We ran DFT-r2SCAN on Bi migration by the vacancy mechanism in TiC (space group Fm-3m) (on C's site, paired with a vacancy of C) and found that its Bader charge of Bi in the lowest-energy configuration is -0.54 e, its μ(Bi) in the lowest-energy state is 0 μB, its ground-state relaxation volume is 23.6 Å3, its minimum Bi-Ti distance in the ground state is 2.44 Å and its minimum Bi-C distance in the ground state is 3.03 Å.